Calculated properties

compound & space group & system & theory & result \\
\hline
AgNi(11-20) surface & P-6m2 & 6.7 Å thick & r2SCAN & average distance from each atom to its closest neighbor 2.473 Å; geometric slab thickness excluding atomic radii 5.749 Å; closest atom–atom distance 2.285 Å \\
zinc-blende ZnS(110) surface & F-43m & 7.6 Å thick & PBEsol & average distance from each atom to its closest neighbor 2.265 Å; geometric slab thickness excluding atomic radii 6.006 Å; closest atom–atom distance 2.249 Å \\
MgZnO2 & P3m1 & (11-20) surface, 4.9 Å film & PBEsol & average distance from each atom to its closest neighbor 1.904 Å; geometric slab thickness excluding atomic radii 3.282 Å; closest atom–atom distance 1.861 Å \\
CoCuSi2 & Pmn21 & (100) surface, 6.8 Å film & PBE & average distance from each atom to its closest neighbor 2.264 Å; geometric slab thickness excluding atomic radii 5.106 Å; closest atom–atom distance 2.220 Å \\
Sn2SSe & Amm2 & sheet, 3 layers & r2SCAN+rVV10 & average distance from each atom to its closest neighbor 2.629 Å; thickness between the outermost atoms 14.55 Å; average layer-to-layer distance 5.835 Å \\
BaGeLi2S4(100) surface & I-42m & 13.4 Å thick & r2SCAN & average distance from each atom to its closest neighbor 2.397 Å; geometric slab thickness excluding atomic radii 12.67 Å; closest atom–atom distance 2.191 Å \\
Sr2TiSnO6 & I4/m & (100) surface, 11.2 Å film & r2SCAN & average distance from each atom to its closest neighbor 2.052 Å; geometric slab thickness excluding atomic radii 10.66 Å; closest atom–atom distance 1.759 Å \\
fcc lanthanum metal(001) surface & Fm-3m & 7.7 Å thick & r2SCAN & average distance from each atom to its closest neighbor 3.522 Å; geometric slab thickness excluding atomic radii 4.667 Å; closest atom–atom distance 3.522 Å \\
Y3Ru & Pnma & (100) surface, 7.2 Å film & PBEsol & average distance from each atom to its closest neighbor 2.789 Å; geometric slab thickness excluding atomic radii 5.589 Å; closest atom–atom distance 2.710 Å \\
copper silver sulfide (AgCuS) & Cmcm & (010) surface, 6.8 Å thick & PBE & average distance from each atom to its closest neighbor 2.268 Å; geometric slab thickness excluding atomic radii 5.919 Å; closest atom–atom distance 2.145 Å \\
ZrTiGe2Si2 & C2 & (100) surface, 4.4 Å film & PBEsol & average distance from each atom to its closest neighbor 2.530 Å; geometric slab thickness excluding atomic radii 2.849 Å; closest atom–atom distance 2.494 Å \\
O7Sc2SiTi(010) surface & Cm & 8.7 Å thick & PBEsol & average distance from each atom to its closest neighbor 1.773 Å; geometric slab thickness excluding atomic radii 7.675 Å; closest atom–atom distance 1.625 Å \\
Al4AsP2Sb(010) surface & Cm & 6.1 Å thick & PBE & average distance from each atom to its closest neighbor 2.413 Å; geometric slab thickness excluding atomic radii 4.945 Å; closest atom–atom distance 2.332 Å \\
TiMo & Cmme & (010) surface, 4.5 Å film & LDA & average distance from each atom to its closest neighbor 2.568 Å; geometric slab thickness excluding atomic radii 2.153 Å; closest atom–atom distance 2.564 Å \\
Al4Bi2PSb(11-20) surface & P3m1 & 10.8 Å thick & PBE & average distance from each atom to its closest neighbor 2.588 Å; geometric slab thickness excluding atomic radii 9.657 Å; closest atom–atom distance 2.306 Å \\
Ge4H & - & sheet, with F for the outermost H & PBE & average distance from each atom to its closest neighbor 2.196 Å; thickness between the outermost atoms 14.17 Å; nearest-neighbour distance from a substitution site to the rest of the slab 1.765 Å \\
CMoTi(100) surface & I-4m2 & 8.5 Å thick & PBE & average distance from each atom to its closest neighbor 2.046 Å; geometric slab thickness excluding atomic radii 6.645 Å; closest atom–atom distance 1.995 Å \\
Ge2NiPd(100) surface & Pmn2_1 & 7.1 Å thick & PBE & average distance from each atom to its closest neighbor 2.395 Å; geometric slab thickness excluding atomic radii 5.259 Å; closest atom–atom distance 2.317 Å \\
Ir3V(100) surface & I4/mmm & 5.7 Å thick & PBEsol & average distance from each atom to its closest neighbor 2.590 Å; geometric slab thickness excluding atomic radii 3.656 Å; closest atom–atom distance 2.566 Å \\
ordered Cs0.5Rb0.5(010) surface & P2_1/m & 21.0 Å thick & PBEsol & average distance from each atom to its closest neighbor 4.955 Å; geometric slab thickness excluding atomic radii 16.92 Å; closest atom–atom distance 4.928 Å \\
HfPt2S8Sn & - & isolated sheet & r2SCAN & average distance from each atom to its closest neighbor 2.429 Å; thickness between the outermost atoms 2.863 Å; cell length a 7.210 Å; b 12.25 Å; avg. distance from Hf to its 6 NNs 2.553 Å; avg. distance from Sn to its 6 NNs 2.553 Å \\
TaNbC2 & P-6m2 & (11-20) surface, 7.4 Å film & PBEsol & average distance from each atom to its closest neighbor 2.071 Å; geometric slab thickness excluding atomic radii 5.964 Å; closest atom–atom distance 2.014 Å \\
lithium metatantalate (LiTaO3) & Cmcm & (010) surface, 7.5 Å thick & PBEsol & average distance from each atom to its closest neighbor 1.853 Å; geometric slab thickness excluding atomic radii 6.015 Å; closest atom–atom distance 1.778 Å \\
GeNiPd(001) surface & P4/nmm & 18.9 Å thick & PBE & average distance from each atom to its closest neighbor 2.440 Å; geometric slab thickness excluding atomic radii 16.75 Å; closest atom–atom distance 2.384 Å \\
gallium monoarsenide (GaAs) & - & (110) surface, 4.1 Å thick & PBE & average distance from each atom to its closest neighbor 2.429 Å; geometric slab thickness excluding atomic radii 2.532 Å; closest atom–atom distance 2.429 Å \\
Ni6SiSe2 & I4mm & (100) surface, 7.1 Å film & PBEsol & average distance from each atom to its closest neighbor 2.296 Å; geometric slab thickness excluding atomic radii 6.471 Å; closest atom–atom distance 2.231 Å \\
NiPt(11-20) surface & R-3m & 8.0 Å thick & PBEsol & average distance from each atom to its closest neighbor 2.518 Å; geometric slab thickness excluding atomic radii 6.611 Å; closest atom–atom distance 2.457 Å \\
HfWO4 & Pmmm & (010) surface, 3.4 Å film & PBEsol & average distance from each atom to its closest neighbor 1.986 Å; geometric slab thickness excluding atomic radii 2.428 Å; closest atom–atom distance 1.940 Å \\
AlLi2O4V(100) surface & Pmmn & 6.0 Å thick & PBEsol & average distance from each atom to its closest neighbor 1.842 Å; geometric slab thickness excluding atomic radii 4.338 Å; closest atom–atom distance 1.756 Å \\
yttrium orthocobaltite (YCoO3) & R-3c & (11-20) surface, 8.0 Å thick & PBEsol & average distance from each atom to its closest neighbor 1.937 Å; geometric slab thickness excluding atomic radii 7.274 Å; closest atom–atom distance 1.822 Å \\
α-ThSi2-type lanthanum disilicide(100) surface & - & 6.5 Å thick & PBE & average distance from each atom to its closest neighbor 2.600 Å; geometric slab thickness excluding atomic radii 4.391 Å; closest atom–atom distance 2.350 Å \\
HgZn2S2Se & Imm2 & (100) surface, 5.9 Å film & PBEsol & average distance from each atom to its closest neighbor 2.334 Å; geometric slab thickness excluding atomic radii 4.622 Å; closest atom–atom distance 2.253 Å \\